DFT results

compound & case & functional & remark & result \\
\hline
otherwise H-covered Si(110) & band of the Si-H stretch of SiH bonded to three Si (2 modes per cell) beside the reacting site before the step SiH2Cl2(g) → SiHCl2* + H* (at two bonded surface atoms (bare Si and bare Si)), 1.3 nm² cell & DFT (PBEsol) & - & harmonic wavenumber (intensity-weighted mean) 2073 cm-1 \\
bare (0001) β-Si3N4 & Si atom (bonded to 3 C and N; Si-C 1.85 to 1.89 Å, Si-N 1.89 Å) of intact adsorbed SiMe3(NHSiMe3), surface concentration Γ = 0.67 nm⁻² & r2SCAN on r2SCAN+rVV10 geometries & the surface is metastable, as it has a lower form; at best metastable, as a reacted form is lower & Bader charge of Si (ground state) 2.80 e; Bader charge of Si (with the core hole, counting its charge) 1.92 e; adsorbate's gain of Bader electrons with the core hole (which overstates the charge transfer) 0.16 \\
adsorbate-free Ir(111) & surface Ir atom (bonded to H and 9 Ir; level with the adsorbate-free surface's top heavy atom) beside intact adsorbed SiH2(NEt2)2, surface concentration Γ = 0.63 nm⁻² & RPBE ΔSCF on r2SCAN+rVV10 geometries & its lab check passed, but had no case like this; at best metastable, as a reacted form is lower & core-level Ir 4f7/2 binding energy (from the Fermi level, calibrated to one measured line) 60.45 eV; core-level Ir 4f7/2 binding-energy shift (relative to the substrate's own line) -0.35 eV \\
cleavage of the Sc–N bond by H3PO4 in water for the ScCl2(H2O)-NHSc(OH)2(H2O) cluster model of ScN & 3 added explicit waters, c(etchant) = 1 mol/L, via initial addition of the new group to the metal & LC-ωPBE-D3(BJ)/SMD//B3LYP-D4 & this method missed its lab check; the change with temperature is unreliable; rough, as its top isn't a saddle; the metal has fewer neighbors than in many solids, so may react far more easily than its film; the metal may hold too few waters; ωB97M-V's barriers on metals are below measured ones; forms with a further bridge, which can be much lower, were left out & log10 of the Eyring rate per bond in s⁻¹ (80 °C, 1 mol/L of etchant) 1.2; log10 of the Eyring rate per bond in s⁻¹ (160 °C, 1 mol/L of etchant) 3.4 \\
cubic ZnSe & vacancy on the Zn sublattice, defects of charge -2 at 1 × 10²⁰ cm⁻³, no scattering by free electrons or holes & HSE06 (partly with r2SCAN force constants) + T-matrix and Boltzmann transport & the same calculation in r2SCAN missed its lab check on dopants that give free carriers; the defect's scattering is probably a little low; a lower structure may have been missed; this charge state may not be the stable one & lattice thermal conductivity at 200 K 14.4 W/(m K); lattice thermal conductivity at 400 K 8.23 W/(m K); lattice thermal conductivity at 600 K 5.65 W/(m K) \\
beta-Ga2O3 & Hf replacing Ga paired with N replacing O (Hf_Ga–N_O), minimum-energy configuration at every charge state & DFT (r2SCAN) & the pair may not be bound; the supercell may bias an open shell's anisotropy; not checked against measurements & slope of the formation energy with tensile biaxial strain in the (001) plane (charge +1, Fermi level at the valence band top) -203 meV/%; slope of the formation energy with tensile strain under uniaxial stress along [100] (charge +1, Fermi level at the valence band top) -52 meV/% \\
amorphous oxide with a metal composition of In:Ga:Zn = 3:1:1 & O atom (of a hydroxyl; neighbours Zn at 1.94 Å (which has 4 O), In at 2.29 Å (5 O), In at 2.33 Å (6 O); H at 0.969 Å; 0.97 Å from the defect) at interstitial H (charge +1; as a hydroxyl; nearest metals Zn at 2.3 Å, Zn at 2.5 Å, In at 2.6 Å, In at 2.8 Å and In at 2.8 Å) & HSE06 ΔSCF on r2SCAN geometries & a learned potential made the glass; includes a lasting rearrangement of the glass; without the cell's charged background, about 0.2 eV higher per unit of positive charge & core-level O 1s binding-energy shift (relative to its element's mean in the defect-free film) 1.32 eV \\
the reaction Pt(cyclo[C(CH2)CHCHCHCH])(CH3)3* → Pt(CH3)3* + cyclo[C(CH2)CHCHCHCH]* on Pt(111) & - & harmonic transition-state theory on optB88-vdW//rev-vdW-DF2 & the same calculation in rev-vdW-DF2 missed its lab check on barriers & log10 of the backward rate constant in s⁻¹ (300 °C, per site at unit coverages) -0.1 \\
an O vacancy holding one H in amorphous In-La oxide (In:La = 5:1) & - & HISS & a learned potential made the glass; not checked against measurements & standard deviation over sites of the reaction energy per H of filling the vacancy from H2 gas (charge 0 when empty and +1 when filled, Fermi level at the conduction band minimum) 0.37 eV; standard deviation over sites of the reaction energy per H of filling the vacancy from H2 gas (charge +2 when empty and +1 when filled, Fermi level at the conduction band minimum) 0.16 eV \\
W(C2H4)Br* dissociation into WBr* and C2H4* on W(110) & - & rev-vdW-DF2 & this method puts whole depositions too far uphill & reaction energy (each species adsorbed separately) 0.38 eV \\
hydroxylated α-cristobalite SiO2(101) (single silanols, 4.9 OH/nm²) & band of the C-H stretch of CH bonded to two C and Ru (mixed with the antisymmetric C-H stretch of CH3 bonded to C; one mode per cell) at the reacting site after the step O-H* + Ru(EtCp)(dmpd) → O-Ru(dmpd)* + EtCpH (dmpd = 2,4-dimethylpentadienyl), in-plane cell area of 1.6 nm² & rev-vdW-DF2 & the product may have lower forms & mean length of the stretching bonds 1.098 Å \\
amorphous oxide with a metal composition of In:Ga:Zn = 1:4:1 & Zn atom (bonded to 4 O at 1.90 to 1.99 Å), pristine, quenched model 7 & HSE06 on r2SCAN geometries & such values missed their lab check; a learned potential made the glass & quadrupole coupling C_Q of ⁶⁷Zn -16.9 MHz \\